When the (100) surface plane of cubic NSc3Zn (Pm-3m, No. 221) is calculated with DFT (r2SCAN) (remark: on the Sc2N side of (100), with the saddle 0.07 eV below the gas), the barrier to splitting gaseous H2 in r2SCAN is 0 eV.
We ran DFT (r2SCAN) on the (010) surface plane of monoclinic As2S2Se (P2_1/c, No. 14) (remark: on (010), next to As and S) and found that its barrier to splitting gaseous H2 in r2SCAN is 1.619 eV, its energy of H2's fragments side by side in r2SCAN is 1.04 eV and its transition-state energy for splitting H2 in r2SCAN is 1.62 eV.
When the (001) surface plane of tetragonal MoNb3W (I4mm, No. 107) is calculated with the study of a molecule's splitting in DFT (r2SCAN, on a path from the gas that only a learned potential relaxed) (remark: on the first side of (001)), the barrier to splitting gaseous H2 in r2SCAN is 0 eV.
When the (001) surface of Cu2CdGeTe4 (I-42m) is calculated with DFT (r2SCAN) (remark: on (001), next to Cu and Te), the barrier to splitting gaseous H2 in r2SCAN is 1.789 eV, the transition-state energy for splitting H2 in r2SCAN is 1.79 eV and the energy of H2's fragments side by side in r2SCAN is 1.68 eV.
When the (100) surface of Ag2HgGeTe2S2 (C2) is calculated with DFT (r2SCAN) (remark: on (100), next to Ag and S), the barrier to splitting gaseous H2 in r2SCAN is 1.385 eV, the energy of H2's fragments side by side in r2SCAN is 1.23 eV and the transition-state energy for splitting H2 in r2SCAN is 1.39 eV.
We ran DFT (r2SCAN) on the (100) surface of Mn6ZnGaN2 (P4/mmm) (remark: on the Mn2ZnGa side of (100), next to Mn) and found that its barrier to splitting gaseous H2 in r2SCAN is 0.19 eV and its transition-state energy for splitting H2 in r2SCAN is 0.19 eV.
We ran DFT (r2SCAN) on the (0001) surface plane of hexagonal copper germanide (Cu3Ge) (P6_3/mmc, No. 194) (remark: on (0001), next to Cu) and found that its barrier to splitting gaseous H2 in r2SCAN is 0.73 eV, its transition-state energy for splitting H2 in r2SCAN is 0.73 eV and its energy of H2's fragments side by side in r2SCAN is -0.37 eV.
We ran DFT (r2SCAN) on the (112) surface plane of tetragonal Cu3SbTe4 (I-42m, No. 121) (remark: on the Te side of (112), next to Te) and found that its barrier to splitting gaseous H2 in r2SCAN is 0.968 eV, its energy of H2's fragments side by side in r2SCAN is 0.34 eV and its transition-state energy for splitting H2 in r2SCAN is 0.97 eV.
We ran the study of a molecule's splitting in DFT (r2SCAN, on a path from the gas that only a learned potential relaxed) on the (111) surface plane of cubic cesium aluminate (CsAlO2) (Fd-3m, No. 227) (remark: on (111)) and found that its barrier to splitting gaseous H2 in r2SCAN is 0 eV.
We ran the study of a molecule's splitting in DFT (r2SCAN, on a path from the gas that only a learned potential relaxed) on the (221) surface plane of monoclinic C3N2Ti8 (C2/m, No. 12) (remark: on (221)) and found that its barrier to splitting gaseous H2 in r2SCAN is 0 eV.
When the (201) surface plane of orthorhombic CdMg2Pd4Tl (Pbam, No. 55) is calculated with DFT (r2SCAN) (remark: on (201), next to Pd), the barrier to splitting gaseous H2 in r2SCAN is 0.118 eV, the energy of H2's fragments side by side in r2SCAN is -0.64 eV and the transition-state energy for splitting H2 in r2SCAN is 0.12 eV.
We ran DFT (r2SCAN) on the (11-20) surface of Sm4Mg3Al (R-3m) (remark: on (11−20), with the saddle 0.15 eV below the gas) and found that its barrier to splitting gaseous H2 in r2SCAN is 0 eV.